First-principles data

We ran derived from diffusion Monte Carlo on cohesion (with LDA's fixed nodes) and from the RPA on formation and cohesion (on r2SCAN's orbitals) on LiHC$_2$O$_2$ (P-1) and found that its cohesive-energy deficit in the random-phase approximation (RPA) is 0.32 eV/atom.

We ran r2SCAN+DMFT at 600 K, paramagnetic on Mo$_2$Mg$_4$O$_9$ (C2/c) and found that its max. local √⟨m_z²⟩ (DMFT) is 1.61 Bohr magnetons and its largest long-lived local moment of the paramagnet along a single axis from dynamical mean-field theory is 0.86 Bohr magnetons.

When kurnakovite (MgB$_3$O$_3$(OH)$_5$·5H$_2$O) is calculated with the RPA on the volume (on r2SCAN's orbitals), the RPA atomic volume is 7.78 Å³/atom.

We ran r2SCAN+DMFT at 600 K with a fixed double counting, paramagnetic on GaFe$_{14}$Ge (Cmmm) and found that its DMFT-calculated electronic gap of the paramagnet is 0.0 eV, its max. local √⟨m_z²⟩ (DMFT) is 2.52 Bohr magnetons and its largest long-lived local moment of the paramagnet along a single axis from dynamical mean-field theory is 2.16 Bohr magnetons.

We ran r²SCAN on Ru$_4$Cu$_3$SrO$_{12}$ (Im-3) and found that its enthalpy of formation is -1.28 eV/atom.

When NaCuS2 (Cccm) is calculated with r²SCAN, the V/N is 17.7 Å³/atom.

We ran GGA-PBEsol on SnTe$_5$ (P2/m) and found that its net magnetization is 0.00 μ_B/atom.

When Sr$_3$B$_2$O$_6$ (R-3c) is calculated with r²SCAN, the net magnetization is 0.00 μ_B/atom.

When CsCl-type ZnMn is calculated with r²SCAN, the shear modulus is 37 GPa and the Young modulus is 99 GPa.

We ran r2SCAN+rVV10 on AlLa$_2$Te (Cmcm) and found that its V/N is 32.1 Å³/atom.

We ran AFQMC on cohesion (with the RPA's size correction) on half-Heusler MgLiN and found that its AFQMC cohesive energy is 3.46 eV/atom and its correlation share of E$_{coh}$ is 44.3 %.

We ran r²SCAN on RhAs$_2$ (P2$_1$/c) and found that its enthalpy of formation is -0.57 eV/atom.